Calculated properties

HNMe2 adsorbed on AlN(10-10), with one NH2 on each top Al and one H on each top N, molecularly adsorbed at 1.08 per nm² by r2SCAN+rVV10 -> H-bond distance (shortest), adsorbate N-H donor, H···N acceptor 2.15 Å
corundum (Al₂O₃), (Hf(Al)–Si(Al)) defect complex, charge +1, spin 1/2, about C3 symmetry, nucleus: Si with 3 O at 1.68 Å, part of the defect and with the most spin by r2SCAN on HSE06 geometries (remark: this charge is never the stable one) -> Voronoi spin population of the atom 0.423 electrons
N₂ on C₆H₆-precovered Mo(110) (1.7 C₆H₆/nm²), 1.75 nm² surface supercell by optB88-vdW//rev-vdW-DF2 (remark: the same calculation in rev-vdW-DF2 missed its lab check on clean surfaces; the clean surface's cell may differ in width) -> ΔE_ads relative to the clean surface (positive = weaker adsorption) -0.03 eV
clean (111) surface of iridium, band of the bend of IrH bonded to 9 Ir and Si (the higher in wavenumber of 2 such; one mode per cell) at the reacting site after the step SiH3* → SiH2* + H* (earlier: SiH4 dissociates at its bond to H), 1.0 nm² supercell by r2SCAN+rVV10 (remark: such values missed their lab check in r2SCAN+rVV10; one H had left the Si atom beforehand, which the equation doesn't show; the product may have lower forms) -> wave number (harmonic) 418 cm⁻¹, harmonic freq. (deuterated, H → D) 313 cm⁻¹
Si(100)-2×1 with both atoms of every dimer capped by a single H, reaction Si-H* + Mn(iPr-amd)2 → Si-Mn(iPr-amd)* + HiPr-amd (ligand exchange on a hydrogen-ended surface; iPr-amd = N,N'-diisopropylacetamidinato), surface cell area 1.18 nm² by HSE06-D3(BJ)//r2SCAN+rVV10 (remark: not checked against measurements) -> overall kinetic barrier for reaction and desorption (largest cumulative climb between any state and a later one) 1.66 eV
non-crystalline Ga-Zn oxide of metal composition Ga:Zn = 5:1, O atom (bonded to 2 Ga and 1 Zn; 2.67 Å from the defect) at interstitial H (charge -1; as a hydroxyl; nearest metals Ga at 2.5 Å, Zn at 2.6 Å, Ga at 2.7 Å, Zn at 2.8 Å and Ga at 3.0 Å) by r2SCAN (remark: such values missed their lab check; a learned potential made the glass; metals trap two of the electrons) -> nuclear quadrupole coupling constant C_Q of ¹⁷O 4.89 MHz, asymmetry parameter η of the electric field gradient tensor 0.50
α-cristobalite SiO2(101) with 4.9 F per nm², then modified (O replaced by 2 F: 3.7 per nm²), recoil ejection of SiF3 from the surface, 1.63 nm² cell, 0 K, initial velocity along the outward normal given to the whole SiF₃ unit, which is anchored by 1 Si-O bond and whose Si sits 1.02 Å below the top atom by r2SCAN (remark: not checked against measurements) -> single-point removal energy of neutral SiF₃ with no geometry optimization 6.39 eV
monoclinic As₂Se₃ (space group No. 14), Gd(As) defect, occupying 4e with 3 Se neighbours at an average 2.42 Å by r2SCAN+rVV10 -> d_min(Gd–Se), q = +2 2.84 Å, displacement of Gd from the lattice site in charge state +2 1.24 Å, d_min(Gd–Se), q = 0 2.81 Å, displacement of Gd from the lattice site in charge state 0 0.82 Å
bulk LiF crystal (space group Fm-3m), etch reaction LiF(s) + H2O(g) → Li(OH)(g) + HF(g) by HSE06-D3(BJ)//r2SCAN+rVV10 (remark: only r2SCAN+rVV10 has a lab check's verdict) -> energy change of the overall reaction per etched atom 3.88 eV
gaseous Co(SiCl3)(CO)2, name: dicarbonyl(trichlorosilyl)cobalt by G0W0@ωB97X-D3(BJ)//ωB97X-D3(BJ) (remark: not checked against measurements; a ground state's spin is unsure) -> binding energy of occupied level 25 counted down from the HOMO, degenerate levels counted once 16.0 eV, binding energy of occupied level 26 counted down from the HOMO, degenerate levels counted once 16.8 eV, binding energy of occupied level 27 counted down from the HOMO, degenerate levels counted once 16.8 eV, binding energy of occupied level 28 counted down from the HOMO, degenerate levels counted once 16.9 eV, binding energy of occupied level 29 counted down from the HOMO, degenerate levels counted once 17.1 eV, binding energy of occupied level 30 counted down from the HOMO, degenerate levels counted once 17.2 eV
Si dangling bond back-bonded to three Si atoms near the Al₂O₃/Si(001) interface, 0.5 Å into the Si from interface 2, the lower (001) face of Si against Al2O3, total charge 0, reaction: among the atoms of Si-Cl + H2O, a step that breaks Si-Cl, Al-O and O-H and forms Si-O, Al-Cl and O-H by RPBE + transition-state theory with a kT/h prefactor (remark: one path at one site in one model; a more direct path may be much lower; not checked against measurements) -> log10 of the zero-point-energy-corrected forward reaction frequency in Hz (s⁻¹) at 125 °C 6.9, log10 of the zero-point-energy-corrected forward reaction frequency in Hz (s⁻¹) at 400 °C 9.6
o-HfO₂ (space group No. 29), (Ta(Hf)–Y(Hf)) defect complex, charge +1, spin 1/2, about C1 symmetry, nucleus: Y with 8 O at 2.18 to 3.04 Å, part of the defect, 2.37 Å from the atom with the most spin by DD-PBE0 on HSE06 geometries (remark: the electron may be partly the host's own; the isotropic part lacks core polarization) -> isotropic part of the ⁸⁹Y hyperfine tensor 1.49 MHz, A_dip(⁸⁹Y) (A∥ = A_iso + 2A_dip) -0.52 MHz
amorphous In-Zn oxide (In:Zn = 1:3), 17 non-hydroxyl O atoms (those within 4 Å of the defect) at two interstitial H from a split H2 (charge 0; as one H on metal and a hydroxyl; the metals nearest to either H are Zn at 1.6 Å, Zn at 1.7 Å, Zn at 2.5 Å, Zn at 2.5 Å and In at 2.7 Å) by r2SCAN (remark: not checked against measurements; a learned potential made the glass; includes a lasting rearrangement of the glass) -> site-averaged initial-state O 1s CLBE shift relative to the same sites without the defect 0.01 eV
clean NiAl(110), ordered monolayer of the carboxylic acid C13H26O2 (R-COOH → RCOO* + ½ H2, R = dodecyl), 4.33 molecules/nm², 1 per cell by r2SCAN+rVV10 on rev-vdW-DF2 geometries (remark: not checked against measurements) -> reaction energy per molecule relative to the uncoated surface and gas-phase molecules (negative = favorable) -2.45 eV, work function Φ of the uncoated substrate 4.90 eV
AlP (F-43m) with a substitutional magnesium concentration of 1.5×10²¹ cm⁻³ (6.25% of the aluminum sublattice), non-SOC calculation, ordered array of neutral impurities, host at its undoped r2SCAN lattice constants by LAK on r2SCAN geometries (remark: not checked against measurements) -> M_rms·V_cell for dopant scattering of holes (q = 0.81 Å⁻¹, states 0.16 eV from Ev) 72 eV Å³
CH₃CHOH adsorbed on F-precovered Ru(0001) with 11.8 F atoms per nm², 1.02 nm² surface supercell by r2SCAN+rVV10//rev-vdW-DF2 (remark: the same calculation in rev-vdW-DF2 missed its lab check on clean surfaces; includes a transfer of charge that depends on the cell, and is probably overstated) -> ΔE_form with CH₄, H₂O and H₂ gases as the energy reference 0.76 eV